RPBE at r2SCAN's lattice predicts that the oxygen self-interstitial complexed with the oxygen self-interstitial in ferroelectric orthorhombic HfO₂ (q = +2, 3-coordinate O site, point group C1) has a bond length O-O (the 3rd shortest at the defect) of 1.500 Å, a bond length O–O, 2nd shortest at the defect of 1.477 Å and a d_min(O–O) at the defect of 1.470 Å.